Computed values

Sc₄ZrRh₅ intermetallic in P4/mmm, tetragonal, (110) surface plane, 9.1 Å thick by optB88-vdW (remark: doubtful) → mean density of states in a window of roughly ±0.2 eV centred on E_F 0.642 states/eV per atom